At the vdW-DF-cx level, K2LaYTe4 in P2/m (remark: doubtful) shows an effective mass of electrons of 0.48 m_0.
At the LDA level, Sc2Se2Te in Immm (remark: doubtful: the gap is so narrow that the bands may be inverted) shows an effective mass of electrons of 0.38 m_0.
According to PBEsol, MgCdZn2Se4 in P-42m has an effective mass of electrons of 0.11 m_0.
According to LDA, RbLiGeF6 in P312 has an effective mass of electrons of 0.65 m_0.
At the HLE16 level, Mg2SiTe2Se2 in Fmm2 shows an effective mass of electrons of 1.08 m_0.
According to vdW-DF-cx, FrLiHgTeSe in C2221 has an effective mass of electrons of 0.11 m_0.
According to r2SCAN, Mg6S5Se in C2/m (remark: doubtful) has an effective mass of electrons of 0.34 m_0.
According to HSE06, CsRbLi2Hg2Se4 in Cmm2 has an effective mass of electrons of 0.38 m_0.
At the PBEsol level, In2B3N5 in I-4m2 shows an effective mass of electrons of 0.18 m_0.
According to PBEsol, GaAl2SbAs2 in Imm2 has an effective mass of electrons of 0.35 m_0.
According to rev-vdW-DF2+U, Lu2MoO6 in I-42m has an effective mass of electrons of 2.78 m_0.
At the r2SCAN level, CsRbTe in P4/nmm shows an effective mass of electrons of 0.33 m_0.
According to AM05+U, Mg4ZnSe2Te3 in R3m has an effective mass of electrons of 0.18 m_0.
At the PBEsol level, CsBiSeS in Cm shows an effective mass of electrons of 0.19 m_0.
According to r2SCAN+D4, SrCa3O4 in P-43m has an effective mass of electrons of 0.43 m_0.
According to LDA, Ba3CaSe4 in P4/mmm (remark: doubtful) has an effective mass of electrons of 0.42 m_0.
According to r2SCAN, MgCdH2O2F2 in Pm has an effective mass of electrons of 0.45 m_0.
At the LDA level, NaLi2VS2Se2 in Cmm2 shows an effective mass of electrons of 1.92 m_0.
According to rVV10, W3MoS7O in Pm has an effective mass of electrons of 0.69 m_0.
At the TASK level, BaLuO6Cl in P312 shows an effective mass of electrons of 0.96 m_0.
According to PBEsol, Rb5AgO2Te in P4/mmm has an effective mass of electrons of 0.48 m_0.
According to r2SCAN+SOC, Na2InAlSe2S2 in C2 has an effective mass of electrons of 0.30 m_0.
At the TASK level, Ag2GeS2Te in Imm2 shows an effective mass of electrons of 0.16 m_0.
At the optB88-vdW level, W4TeSe7 in Cm (remark: doubtful) shows an effective mass of electrons of 0.51 m_0.